Computed values

Within TASK, an O vacancy near the interface of Hf<sub>0.5</sub>Zr<sub>0.5</sub>O<sub>2</sub>/SiO<sub>2</sub> on Si(001) (1.8 Å into the amorphous Hf0.5Zr0.5O2 from interface 3, the second interface of SiO2 with Hf0.5Zr0.5O2, at a site bonded to 1 Hf + 1 Si) (remark: one site in one model; shallow levels aren't counted) is found to have a stable charge state throughout the Si band gap of 0.00 e.

Within r²SCAN+rVV10, MoO2Cl2 adsorbed on a full inhibitor layer of butylphosphonic acid (bound by BuPO3H2 + OH* → PC4H10O3* + H2O; 4.7 per nm²) on amorphous Ta<sub>2</sub>O<sub>5</sub> with 4.7×10¹⁴ OH/cm² (1.27 nm² periodic slab model) (remark: one patch of a glass that a learned potential made; the slab has a lower form) is found to have a shortest distance from the molecule's Cl to an inhibitor's H of 2.76 Å, a height of the precursor's Mo relative to the undisturbed layer's topmost non-H atom of 0.1 Å and a Bader net charge of the adsorbate of 0.00 e.